formula  space group  functional  remark  result
Li2CdSn  Fm-3m  PBEsol + Boltzmann transport with electron-phonon scattering  the same calculation in r2SCAN missed its lab check on Hall coefficients for a constant mean free path; the lattice has imaginary phonons at 295 K in one or more functionals  ordinary weak-field Hall coefficient at 295 K (negative if electron-like) 0.392 ×10⁻¹⁰ m³/C; phonon-limited Hall mobility at 295 K 2.2 cm²/(V s)
SiI3CH3 adsorbed on Si-terminated tetragonal WSi2(112)  -  RPBE//rev-vdW-DF2  the same calculation in rev-vdW-DF2 missed its lab check  adsorption energy (negative if bound) 0.32 eV; formation energy (against CH4(g), SiH4(g), HI(g) and H2(g)) -1.27 eV